Calculations on AlB2O6Sc (R-3, no. 148) with r²SCAN yield a Sc 3d electron count per atom (filled states) of 1.1, a Sc 3d-band center vs. VBM (occupied states) of -3.00 eV, an Al 3p electron count per atom (filled states) of 0.7, an Al 3p-band center vs. VBM (occupied states) of -4.50 eV, a B 2p electron count per atom (filled states) of 1.0 and a B 2p-band center vs. VBM (occupied states) of -4.57 eV.
Calculations on the Ca-La-Ir compound Ca2La2Ir (P4/mmm, no. 123) with r²SCAN yield a DOS(E_F) of 0.74 per eV per atom.
With r²SCAN, we obtain for lanthanum ruthenium silicide (LaRuSi3) (I4mm, no. 107) a resistivity × MFP, worst axis of 20.8 ×10⁻¹⁶ Ω m².
Calculations on iron nitride (FeN4) (C2/m, no. 12) with r²SCAN yield a theoretical density of 3.96 g/cm3.
Calculations on HoO8P2Rb3 (P-3m1, no. 164) with HSE06 (remark: 4f levels left out) yield a calculated lowest direct bandgap of 6.70 eV.
Calculations on C16H22O2 (P-1) with r2SCAN+rVV10 yield a heat of formation of -0.1 eV/atom.
Calculations on C12H9Cl2N5OZn2 (C2/c, no. 15) with r2SCAN+rVV10 yield a rigidity modulus of 8.3 GPa, a modulus of elasticity in tension of 22.0 GPa, a Poisson coefficient of 0.34, a theoretical density of 2.07 g/cm3, a bulk modulus (K) of 16.3 GPa and a universal anisotropy index A^U of 8.7.
Calculations on copper niobium oxide (CuNb2O6) (Pbcn, no. 60) with r2SCAN shifted to the HSE06 gap yield a direct absorption onset at α = 1 μm⁻¹ of 3.95 eV, a calculated absorption onset energy minus bandgap of 0.17 eV, a direct absorption onset at α = 10 μm⁻¹ of 4.41 eV, an absorption coefficient at 589 nm from direct transitions of 0.00 per μm and an ideal solar conversion efficiency of a 0.5 micron thick PV cell without phonon-assisted absorption of 0.0 %.
Calculations on lanthanum plutonium hydride (LaPu2H8) (Immm, no. 71) with r²SCAN yield a net spin moment of 0.0 μ_B/atom.
With r²SCAN, we obtain for the Ag-Al-Sn compound Ag8Al2Sn (C2/m, no. 12) a rigidity modulus of 25.2 GPa, a modulus of elasticity in tension of 69.7 GPa, a Poisson coefficient of 0.38, a theoretical density of 8.99 g/cm3, a bulk modulus (K) of 99.3 GPa and a universal anisotropy index A^U of 3.4.
Calculations on lanthanum gold oxide (LaAuO2) (Immm, no. 71) with r²SCAN yield a C44 of 15.0 GPa, a C55 of 13.6 GPa and a C66 of 29.5 GPa.
With r²SCAN, we obtain for the Pd-Cu compound Pd5Cu (Cmmm, no. 65) a C44 of 77.3 GPa, a C55 of 83.3 GPa and a C66 of 76.9 GPa.
Calculations on EuNi2Sb2 (I4/mmm) with r²SCAN yield an unsigned on-site spin magnetic moment (Eu, w/ SOC) of 6.80 μ_B.
With r²SCAN, we obtain for the La-Ir-Sn compound La2IrSn8 (P4/mmm, no. 123) a calculated E_g^SOC of 0.00 eV.
With r²SCAN, we obtain for the Sr-Zn-In compound Sr5ZnIn2 (Pbam, no. 55) a rigidity modulus of 17.0 GPa, a modulus of elasticity in tension of 40.9 GPa, a Poisson coefficient of 0.20, a theoretical density of 4.19 g/cm3, a bulk modulus (K) of 22.8 GPa and a universal anisotropy index A^U of 0.09.
With r²SCAN, we obtain for Ta4Fe4Si7 (I4/mmm) an average Bader volume per Ta atom of 14.1 Å³, an average Bader volume per Fe atom of 11.2 Å³ and an average Bader volume per Si atom of 13.6 Å³.